DFT results

formula; system; functional; remark; energy change from the stoichiometric interface (relative to O2 at 0 K, uncorrected) [eV per O removed]
ferroelectric Pca2_1 Hf0.5Zr0.5O2(001) film sandwiched between W(110) electrodes under short-circuit conditions; 8 cation planes thick, ordered alloy, bcc W strained to fit the film, abrupt single-domain model, polarization counted from cubic fluorite, with 1 O removed for each outermost cation at its top interface, polarized away from the top interface; r2SCAN+rVV10; "not checked against measurements; includes any change in the interface's reconstruction"; 4.51